Simulation summary

| Crystal | Symmetry | Case | Functional | Remark | Result |
|---|---|---|---|---|---|
| a single Zr adatom on Cu(100) | - | - | transition-state theory on RPBE with r2SCAN+rVV10's prefactor | the same calculation in r2SCAN+rVV10 missed its lab check on barriers | k_hop per path along the easiest direction (T = 25 °C) 130000 s⁻¹; k_hop per path along the easiest direction (T = 100 °C) 3.8e+06 s⁻¹; k_hop per path along the easiest direction (T = 250 °C) 1.8e+08 s⁻¹; k_hop per path along the easiest direction (T = 400 °C) 1.6e+09 s⁻¹ |
| ZrSi2 | Cmcm | interstitial Mo | RPBE on r2SCAN geometries | not checked against measurements | solution energy of Mo relative to bulk Mo 1.34 eV |
| the reaction CH3CH2I* → CH3CHI* + H* on Ru(0001) precovered with 2.5 acac per nm² | - | 1.59 nm² cell, acac: acetylacetonate | rev-vdW-DF2 | the barrier may be too high, as the path starts above the reactants' lowest state | r(C···H) of the scissile bond in the transition structure 1.44 Å; absolute value of the transition-state imaginary frequency, frozen slab 760 1/cm; q_ads(TS), net Bader charge -0.08 e; ZPE correction to E_a,fwd -0.14 eV |
| am-InGaZnO4 | - | O atom (bonded to 1 In and 2 Ga; 3.03 Å from the defect) at an O vacancy with one H 3.5 Å away (charge -1; as H on metal; the missing O was bonded to 3 In and 1 Ga; the metals nearest to the vacant site are In at 1.6 Å, In at 1.8 Å, In at 2.2 Å, Zn at 3.5 Å and Ga at 3.6 Å) | r²SCAN | such values missed their lab check; a learned potential made the glass; metals trap two of the electrons, and in HSE06 such forms are almost never as stable as charge +1 | C_Q(¹⁷O) 6.15 MHz; η (EFG) 0.34 |
| 3C-gallium phosphide | - | substitutional zirconium impurity at the gallium site, ground-state configuration in each charge state | HSE06 | not checked against measurements | ΔE_f (q = +1, E_F = E_VBM) at a hydrostatic volume change ΔV/V_0 = -1.5% 114 meV; ΔE_f (q = +1, E_F = E_VBM) at a hydrostatic volume change ΔV/V_0 = +1.5% -109 meV; E_f(ε) − E_f(0) for charge state q = +1 with E_F at the VBM, biaxial strain ε = -2% in the (001) plane, most favorable orientation 235 meV; E_f(ε) − E_f(0) for charge state q = +1 with E_F at the VBM, biaxial strain ε = +2% in the (001) plane, most favorable orientation -44 meV; ΔE_form (-1% strain, uniaxial stress ∥ [110], q = +1, E_F at VBM, most stable orientation) 98 meV; ΔE_form (+1% strain, uniaxial stress ∥ [110], q = +1, E_F at VBM, most stable orientation) -11 meV |
| the second transition state in the aqueous cleavage of the In-N bond of InF2(H2O)-NHIn(OH)2(H2O) (a cluster model of InN) by HF | - | 3 further explicit waters, etchant at 1 mol/L, a path on which the metal first binds the new group; at this point: In-N breaks and 2 H transfers | ωB97M-V/SMD//B3LYP-D4 | - | Wiberg bond index of the In–N bond to the leaving group 0.11; central In atomic charge (IAO) 1.65 e; intrinsic atomic orbital (IAO) charge of the departing nitrogen -1.01 e |
| amorphous indium-zinc oxide (2:1 In:Zn) | - | O atom (of a hydroxyl; neighbours Zn at 2.12 Å (which has 4 O), In at 2.13 Å (5 O), In at 2.25 Å (6 O); H at 1.023 Å; 1.02 Å from the defect) at interstitial H (charge +1; as a hydroxyl; nearest metals In at 2.6 Å, In at 2.7 Å, In at 2.7 Å, Zn at 2.8 Å and In at 2.9 Å), 1 eV broadening, energies calibrated against the measured ZnO peak | r2SCAN with half a core hole | not checked against measurements; a learned potential made the glass; includes a lasting rearrangement of the glass | peak absorption cross section at the oxygen K edge (1st peak out of 2) 0.94 Mb; X-ray absorption cross-section σ at the 2nd of 2 O K-edge peaks 1.20 Mb |
| SiH3Cl(ad) → SiH2Cl(ad) + H(ad) on NiSi(111) (Ni/Si-terminated) with dmap precoverage 1.9 nm⁻² | - | 1.54 nm² cell, dmap: 1-dimethylamino-2-propoxide | r2SCAN+rVV10//rev-vdW-DF2 | the same calculation in rev-vdW-DF2 missed its lab check on clean surfaces' barriers; the layer rearranges into a lower form than its reference; the layer has a lower arrangement that the search missed | reverse barrier height, E_b,rev, from products at infinite separation on the surface 1.10 eV |
| m-hafnium oxide | - | substitutional yttrium impurity at the hafnium site adjacent to a substitutional sulfur impurity at the oxygen site, charge 0, spin 1/2, on the O site with 3 Hf at a mean 2.08 Å, about C1 symmetry, nucleus: O with 3 Hf at 2.11 to 2.24 Å and 1 Y at 2.32 Å, 2.92 Å from the atom with the most spin | DD-PBE0 on HSE06 geometries | this charge is never the stable one | ¹⁷O isotropic hyperfine coupling constant -12.7 MHz; anisotropic part b of the ¹⁷O hyperfine interaction (A∥ = a_iso + 2b) -5.78 MHz; C_Q(¹⁷O) 0.45 MHz; integrated spin magnetization in the atom's Voronoi volume 0.039 electrons |
| non-crystalline SiO2 with 4.1 F atoms per square nanometre | - | etch step (*O)SiF3 + Cl2(g) → *OCl + SiClF3(g) (Cl2 breaking the last Si-O back bond; once the site has reacted with 1 HF), site with one Si atom initially bonded to three F (1.56, 1.56, 1.57 Å) and one O (1.60 Å), 1.45 nm² surface cell | rev-vdW-DF2//r2SCAN+rVV10 | not checked against measurements; one patch of a glass that a learned potential made; one site of one small amorphous model; the surface is metastable, as it has a lower form | adsorption energy of the reactant in the initial state, negative when bound -0.17 eV; ΔE_rxn (separated reactants → separated products) 1.32 eV; best-site net reaction energy including product desorption, relative to the separated reactants 1.19 eV; E(adsorbed products) − E(separated reactants) 1.05 eV; energy to desorb the gaseous product 0.27 eV |
| O-deficient orthorhombic Pca2_1 Hf0.5Zr0.5O2 with uncompensated vacancies on 1.56% of the O sites | - | (111) film, -2% biaxial strain, Hf16Zr16O63 SQS cell, homogeneous polarization switching with polar and spacer layers interchanged | PBEsol | not checked against measurements | polarization switching barrier 45.5 meV per formula unit; E_reversed − E_initial (dopants fixed in place) 10.1 meV per formula unit; half the switched polarization along c 58.4 μC/cm2 |
| wurtzite aluminum nitride | P63mc | substitutional palladium impurity at the aluminum site, charge 0, spin 3/2, about C3v symmetry, nucleus: Al with 4 N at 1.89 to 1.91 Å, 4.98 Å from the atom with the most spin | DD-PBE0 on HSE06 geometries | the isotropic part lacks core polarization | isotropic ²⁷Al HFCC 1.66 MHz; b(²⁷Al) = (A_∥ − A_iso)/2 0.37 MHz |